First-principles data

| Compound | Theory | Remark | Result |
|---|---|---|---|
| Si diffusion along the Σ13 (31-40)[0001] symmetric tilt grain boundary in hcp Ru | DFT (PBEsol) | the same calculation in r2SCAN missed its lab check | energy of the substitutional Si above the most stable state of Si there 0.00 eV; energy of the pair of substitutional Si and a vacancy on Ru sites above the most stable state of Si there 1.23 eV; energy of the Si interstitial or interstitialcy above the most stable state of Si there 1.38 eV |
| Si diffusion along the Σ3(112)[1-10] symmetric tilt GB in fcc Rh | RPBE | the same calculation in r2SCAN missed its lab check | energy of the substitutional Si above the most stable state of Si there 0.00 eV; energy of the pair of substitutional Si and a vacancy on Rh sites above the most stable state of Si there 1.17 eV; energy of the Si interstitial or interstitialcy above the most stable state of Si there 0.28 eV |